Simulation summary

trigonal KAuIn$_{2}$S$_{4}$ in #164 was studied in r2SCAN+rVV10, where its total magnetic moment per atom equals 0.00 μB/atom.
A neutral nitrogen monovacancy (VN) in hexagonal Re$_{3}$N in #194 was studied in r2SCAN meta-GGA, where its vacancy formation energy of the most electronegative element equals 0.82 eV and its net moment change per monovacancy (ΔM$_{vac}$) equals 0.00 μ_B.
The (11-1) surface of Cu11Au7Si2 in C2 was studied in r2SCAN meta-GGA, where its surface energy per unit area equals 1.25 J m-2.
rhombohedral KTh$_{2}$Ga$_{2}$Sn$_{2}$N$_{2}$ in #166 was studied in r2SCAN+rVV10, where its mass density equals 6.56 g/cc, its E$_{coh}$ per atom equals 4.87 eV atom⁻¹ and its N(E$_{F}$) equals 0.266 per eV per atom.
Within HSE06 hybrid DFT, cubic indium monochloride in #216 is found to have a calculated smallest direct band-gap energy E$_{g}$,dir of 3.06 eV.
Within r2SCAN meta-GGA, orthorhombic NaScSiO$_{4}$ in #62 is found to have a cell volume per atom of 11.6 A^3/atom.
monoclinic MnIn$_{15}$Te$_{7}$Se$_{16}$I in #8 was studied in r2SCAN+rVV10, where its ΔE$_{f}$ equals -0.59 eV atom⁻¹.
Within r2SCAN, against HSE06's band edges, O vacancy in PrAlO3 in I4/mcm (remark: 4f levels left out) is found to have an oxygen vacancy donor level below the conduction band minimum of 0.71 eV and a depth of the defect's deepest level from the nearer band edge of 1.14 eV.
Within r2SCAN meta-GGA, a (110) slab of orthorhombic AcAl$_{3}$ in #63 is found to have a surface energy per unit area of 1.02 J m-2.
hexagonal Ti$_{3}$Mo$_{2}$N$_{5}$ in #194 was studied in r2SCAN meta-GGA, where its ΔE$_{f}$ equals -1.28 eV atom⁻¹.
Within r2SCAN+rVV10, monoclinic Ge$_{3}$Mo$_{2}$O$_{12}$ in #14 is found to have a total magnetic moment per atom of 0.00 μB/atom.
Within r2SCAN+rVV10, Cs2WO4 in Pnma is found to have a cell volume per atom of 22.6 A^3/atom.